First-principles data

a collision-limit estimate on PBE0-D3(BJ) run on gas-phase reaction Ti(MeCp)(NMe2)3 → Ti(MeCp)(NMe2)2 + NMe2 (remark: not checked against measurements) finished: log10 of an upper bound on the high-pressure rate constant in s⁻¹ at 200 °C = -8.1, log10 of an upper bound on the high-pressure rate constant in s⁻¹ at 300 °C = -3.2, log10 of an upper bound on the high-pressure rate constant in s⁻¹ at 400 °C = 0.2